First-principles data

rhombohedral TaTi5C3 in R3, no. 146 by WC (remark: doubtful: it includes the strain energy of another functional's geometry) -> formation energy -0.67 eV per atom
Ba2In2O5 in I-42m by DFT-HSE06 (remark: doubtful: it includes the strain energy of another functional's geometry) -> formation energy -2.04 eV per atom
orthorhombic BaCaSi in Pnma, no. 62 by MS-PBEl (remark: doubtful: it includes the strain energy of another functional's geometry) -> formation energy -0.42 eV per atom
orthorhombic Ba3SnO in Imma, no. 74 by WC -> formation energy -1.65 eV per atom